First-principles data

According to mBEEF, S substituting for Te (next to 4 Cd) in Cd3HgTe4 (Amm2) (1 in 16) (remark: doubtful: it includes the strain energy of another functional's geometry) has a ΔE_sub of -0.20 eV. At the HSE06 level, tellurium incorporated on the antimony sublattice (TeSb) (site 2 of 3) in InGa3AsSb3 (Pm) (1 out of 12) shows a ΔE_sub of 0.03 eV. At the MACE-MPA-0 (machine-learned potential) level, silver incorporated on the hafnium sublattice (AgHf) in 1T-hafnium ditelluride (1 out of 9) (remark: doubtful: it includes the strain energy of another functional's geometry) shows a ΔE_sub of 3.29 eV. According to PBEsol, In substituting for Ag (next to 8 Ag and 4 Au) in Au2Ag3 (I4/mmm) (1 in 15) (remark: doubtful) has a ΔE_sub of -0.32 eV. According to WC, bismuth incorporated on the antimony sublattice (BiSb) (13-fold site) in Ti2Fe3Sb2 (R3m) (1 out of 8) (remark: doubtful: it includes the strain energy of another functional's geometry) has a ΔE_sub of 1.51 eV. According to r2SCAN+rVV10, magnesium incorporated on the zinc sublattice (MgZn) in zinc telluride (P6422) (1 out of 12) has a ΔE_sub of -0.99 eV. According to r2SCAN+D3(BJ)+SOC, molybdenum incorporated on the zirconium sublattice (MoZr) (site 1 of 2) in HfZr2TiN4 (P4mm) (1 out of 8) (remark: doubtful: it includes the strain energy of another functional's geometry) has a ΔE_sub of 3.16 eV. According to LDA, Zn substituting for Al (next to 3 P and 1 Sb) in Al5PAsSb3 (R3m) (1 in 20) (remark: doubtful: it includes the strain energy of another functional's geometry) has a ΔE_sub of 0.69 eV. According to PBEsol, iodine incorporated on the sulfur sublattice (IS) in braggite (PdPt3S4) (1 out of 16) has a ΔE_sub of 1.98 eV. At the PBEsol level, manganese incorporated on the nickel sublattice (Mn_Ni) in VRuNiGa (I-4m2) (1 out of 8) (remark: doubtful: the reference from which the result counts may be unsound) shows a ΔE_sub of 0.15 eV. At the PBEsol level, arsenic incorporated on the tungsten sublattice (AsW) in chi-WCo3 (1 out of 6) shows a ΔE_sub of 0.70 eV. At the PET-OMat-S (machine-learned potential) level, lithium incorporated on the copper sublattice (LiCu) (site 2 of 3) in TiCuAl (Amm2) (1 out of 12) shows a ΔE_sub of 0.85 eV. At the r²SCAN level, mercury incorporated on the indium sublattice (HgIn) in InSnBi (F-43m) (1 out of 8) shows a ΔE_sub of 0.03 eV. At the SevenNet-l3i5 (machine-learned potential) level, fluorine incorporated on the nitrogen sublattice (FN) in Ba2RuZnN (P4/mmm) (1 out of 6) shows a ΔE_sub of -2.30 eV. At the LDA level, V substituting for Mn in MnPtSe4 (C2/m) (1 in 6) (remark: not the ground state; doubtful: it includes the strain energy of another functional's geometry) shows a ΔE_sub of -0.59 eV. At the r2SCAN+rVV10 level, manganese incorporated on the molybdenum sublattice (MnMo) in MoFe4Pt (F-43m) (1 out of 4) (remark: doubtful) shows a ΔE_sub of 0.17 eV.